At the r2SCAN level, Rh$_4$SnAs$_3$ (space group Pm) shows a real permittivity ε′ at 633 nm of 7.9 and an imaginary part of the relative permittivity at 633 nm of 22.